Zr₂S(210) surface in Pnnm / DFT-r2SCAN / surface energy per unit area: 1.51 J/m2
lithium nitrate in R3̄c / DFT-r2SCAN / formation energy from the elements: -1.03 eV per atom; vs experiment: formation enthalpy -482.3 kJ/mol, or -0.9997 eV/atom (trigonal, 298 K)